Calculated properties

Compound, Symmetry, Theory, Lowest zone-center optical phonon frequency (negative if imaginary) [cm-1]
WPt5, "R32, no. 155", PET-MAD-S 1.6 (machine-learned potential), 59.80